ScPdB (space group Cmmm, No. 65) by r2SCAN meta-GGA => shear modulus 95 GPa, Young's modulus 237 GPa
YIn3N4 (space group Cmc21, No. 36) by r2SCAN meta-GGA => volume 16 Å³ per atom
CrAuAl2 (space group R3m, No. 160) by r2SCAN meta-GGA => density 7.59 g/cm³, energy above competing phases 18 meV/atom, cohesive energy 3.87 eV/atom, states at Fermi level 0.25 per eV per atom
SiBPO6 (space group Fdd2, No. 43) by r²SCAN0 => net magnetic moment 0.0 μB per atom